Calculated properties

- LaBiO3 (space group P2_1/c): r2SCAN + SOC valence spin splitting 0.00 meV, valence spin splitting coefficient α 0.00 eV Å, conduction spin splitting 0.00 meV, conduction spin splitting coefficient α 0.00 eV Å
- LaCu(SO4)2 (space group P-3m1): r2SCAN + SOC valence spin splitting 0.00 meV, valence spin splitting coefficient α 0.00 eV Å, conduction spin splitting 0.00 meV, conduction spin splitting coefficient α 0.00 eV Å
- C9H13NO4 (space group P2_1): r2SCAN + SOC valence spin splitting 0.00 meV, conduction spin splitting 0.00 meV
- Ba3YRhO6 (space group R-3c): r2SCAN + SOC valence spin splitting 0.00 meV, valence spin splitting coefficient α 0.00 eV Å, conduction spin splitting 0.00 meV, conduction spin splitting coefficient α 0.00 eV Å
- Ca3Sn2S7 (space group P6_3): r2SCAN + SOC valence spin splitting 0.00 meV, conduction spin splitting 0.00 meV
- La3MoN5 (space group I4/mcm): r2SCAN + SOC valence spin splitting 0.00 meV, valence spin splitting coefficient α 0.00 eV Å, conduction spin splitting 0.00 meV, conduction spin splitting coefficient α 0.00 eV Å
- Tl3AtBr2 (space group Immm): r2SCAN + SOC valence spin splitting 0.00 meV, valence spin splitting coefficient α 0.00 eV Å, conduction spin splitting 0.00 meV, conduction spin splitting coefficient α 0.00 eV Å
- CaTiGe2O7 (space group C2): r2SCAN + SOC valence spin splitting 0.00 meV, conduction spin splitting 20 meV
- C8H20N2O4 (space group P-1): r2SCAN + SOC valence spin splitting 0.00 meV, valence spin splitting coefficient α 0.00 eV Å, conduction spin splitting 0.00 meV, conduction spin splitting coefficient α 0.00 eV Å
- Tl2PdCl6 (space group Fm-3m): r2SCAN + SOC valence spin splitting 0.00 meV, valence spin splitting coefficient α 0.00 eV Å, conduction spin splitting 0.00 meV, conduction spin splitting coefficient α 0.00 eV Å
- Ba2PdPH (space group P2_1/m): r2SCAN + SOC valence spin splitting 0.00 meV, valence spin splitting coefficient α 0.00 eV Å, conduction spin splitting 0.00 meV, conduction spin splitting coefficient α 0.00 eV Å
- CsZnTiOF5 (space group Imma): r2SCAN + SOC valence spin splitting 0.00 meV, valence spin splitting coefficient α 0.00 eV Å, conduction spin splitting 0.00 meV, conduction spin splitting coefficient α 0.00 eV Å